Calculated properties

Within DFT-PBEsol, As1 Nb1 O4 [Pna2_1] (uniaxially strained by +0.8% along [001]) (remark: doubtful) is found to have a reciprocal of the direction-averaged inverse hole effective mass of 5.447 m_0.
Br2 Ca1 I1 K1 [Pmma] was studied in DFT-PBE (remark: doubtful), where its reciprocal of the direction-averaged inverse hole effective mass equals 1.051 m_0.
Hf2 O8 Sn1 Zr1 [Pmm2] was studied in DFT (r2SCAN) (remark: doubtful), where its reciprocal of the direction-averaged inverse hole effective mass equals 1.553 m_0.
A two-dimensional crystal of Hf1 S8 Sn3 was studied in rSCAN, where its reciprocal of the direction-averaged inverse hole effective mass equals 0.379 m_0.
Within r2SCAN+D4, C2 Ca1 O6 Sr1 [Pmc2_1] (biaxially strained by +2.25% in the (001) plane, cell otherwise fixed) (remark: doubtful) is found to have a reciprocal of the direction-averaged inverse hole effective mass of 4.064 m_0.
Within DFT-PBEsol, a two-dimensional crystal of ordered GaSe0.75S0.25 (remark: doubtful) is found to have a reciprocal of the direction-averaged inverse hole effective mass of 3.415 m_0.
Ge3 Pt5 Si2 Ti5 [R3m] (biaxially strained by +2.4% in the (0001) plane, cell otherwise fixed) was studied in DFT-PBEsol, where its reciprocal of the direction-averaged inverse hole effective mass equals 0.674 m_0, its energy difference ΔE with respect to the unstrained lattice equals 22.73 meV per atom and its mean in-plane normal stress in the tension-positive convention equals 8.630 GPa.
S [P3_221] (under 4.5 GPa pressure) was studied in revPBE+D3, where its reciprocal of the direction-averaged inverse hole effective mass equals 0.412 m_0.
Within DFT (r2SCAN), Ge1 N2 Zn1 [R-3m] is found to have a reciprocal of the direction-averaged inverse hole effective mass of 0.624 m_0.
ordered Ga0.5Al0.5Sb [Cm] (under +4.5% shear between [100] and [010]) was studied in vdW-DF-cx, where its reciprocal of the direction-averaged inverse hole effective mass equals 0.068 m_0.
Sr3ZrTi2O9 [P-3m1] (+1.5% shear strain between [11-20] and [0001]) was studied in DFT-PBEsol (remark: doubtful), where its reciprocal of the direction-averaged inverse hole effective mass equals 1.184 m_0.
In the lab, unstrained ZnS (zincblende, F-43m) shows a hole mass of 0.59 m_e (300 K). zinc-blende ZnS (uniaxially strained by -0.8% along [001]) was studied in SCAN, where its reciprocal of the direction-averaged inverse hole effective mass equals 0.392 m_0.
K1 O6 Sc1 Ti2 [I-42m] (under 12 GPa pressure) was studied in DFT-PBEsol, where its reciprocal of the direction-averaged inverse hole effective mass equals 1.018 m_0.
W2Mo2S7Se [Pm] was studied in r2SCAN+D3(BJ), where its reciprocal of the direction-averaged inverse hole effective mass equals 0.729 m_0.
Al1 Ga1 O3 [Cm] (biaxially strained by -3% in the (001) plane) was studied in DFT-PBE, where its reciprocal of the direction-averaged inverse hole effective mass equals 2.708 m_0, its energy difference ΔE with respect to the unstrained lattice equals 20.16 meV per atom and its mean in-plane normal stress in the tension-positive convention equals -9.948 GPa.
ThSn2O6 [P-31m] was studied in DFT (r2SCAN) (remark: doubtful), where its reciprocal of the direction-averaged inverse hole effective mass equals 1.824 m_0.
Within GLLB-SC, I3 Sb1 [P6_3] (uniaxially strained by -2.4% along [11-20]) is found to have a reciprocal of the direction-averaged inverse hole effective mass of 2.445 m_0.
Within PBEsol+U, Be2Zn3Se2Te3 [R3m] is found to have a reciprocal of the direction-averaged inverse hole effective mass of 0.286 m_0.
Within DFT (LDA), Al1 B5 N6 [R32] (biaxially strained by -2% in the (0001) plane) is found to have a reciprocal of the direction-averaged inverse hole effective mass of 0.956 m_0.
Within DFT-PBE, Hf2 Mg1 O5 [Cmcm] (uniaxially strained by +1.5% along [001]) (remark: doubtful) is found to have a reciprocal of the direction-averaged inverse hole effective mass of 1.099 m_0.
Within DFT-PBEsol, Cd1 K4 P2 [R-3m] (uniaxially strained by -0.8% along [11-20]) (remark: doubtful) is found to have a reciprocal of the direction-averaged inverse hole effective mass of 2.249 m_0.
Experimentally, unstrained GaP (F-43m) has a hole mass of 0.6 m_e (single value). Within WC, wurtzite GaP [P63mc] (+1% uniaxial strain along [1-100]) is found to have a reciprocal of the direction-averaged inverse hole effective mass of 0.258 m_0.
Mg4HfSnO8 [P2/m] was studied in SCAN (remark: doubtful), where its reciprocal of the direction-averaged inverse hole effective mass equals 1.500 m_0.
Within PW91, Au1 Rb1 Se1 [Cmcm] (biaxially strained by +1.6% in the (100) plane) is found to have a reciprocal of the direction-averaged inverse hole effective mass of 0.917 m_0, an energy difference ΔE with respect to the unstrained lattice of 1.796 meV per atom and a mean in-plane normal stress in the tension-positive convention of 0.506 GPa.
Cd1 Mg2 O5 Zn2 [Imm2] was studied in r2SCAN+D3(BJ)-ATM (remark: doubtful), where its reciprocal of the direction-averaged inverse hole effective mass equals 0.973 m_0.
Within DFT (r2SCAN), Cu1 H2 K1 O2 [C2] (under 10 GPa pressure) is found to have a reciprocal of the direction-averaged inverse hole effective mass of 2.637 m_0.
Within WC, ordered Hf0.25Ti0.75O2 [C2/m] is found to have a reciprocal of the direction-averaged inverse hole effective mass of 2.677 m_0.
Within PBE+D3(BJ), Al2SbAs [P3m1] is found to have a reciprocal of the direction-averaged inverse hole effective mass of 0.233 m_0, a Hill-averaged shear modulus GH of 32.50 GPa, a Young's modulus (Voigt–Reuss–Hill average) of 82.85 GPa, an elastic constant C11 of 108.5 GPa and an elastic constant C12 of 41.72 GPa.
Al1 In1 N3 Sc1 [P3m1] (uniaxially strained by -0.75% along [11-20]) was studied in DFT-PBEsol, where its reciprocal of the direction-averaged inverse hole effective mass equals 0.667 m_0, its energy difference ΔE with respect to the unstrained lattice equals 0.638 meV per atom and its uniaxial stress (tension positive) equals -2.533 GPa.
Sc2GaBiO6 [Cm] was studied in DFT (LDA) (remark: doubtful), where its reciprocal of the direction-averaged inverse hole effective mass equals 1.586 m_0.
Within DFT (r2SCAN), Al1 As1 B2 Sb2 [P3m1] is found to have a reciprocal of the direction-averaged inverse hole effective mass of 0.224 m_0, a Hill-averaged shear modulus GH of 67.31 GPa, a Young's modulus (Voigt–Reuss–Hill average) of 161.6 GPa, an elastic constant C11 of 188.9 GPa and an elastic constant C12 of 40.84 GPa.
Within DFT-PBE, ordered Sc0.5Al0.5N [P4/mmm] (biaxially strained by +3% in the (100) plane) is found to have a reciprocal of the direction-averaged inverse hole effective mass of 0.271 m_0, an energy difference ΔE with respect to the unstrained lattice of 27.14 meV per atom and a mean in-plane normal stress in the tension-positive convention of 13.77 GPa.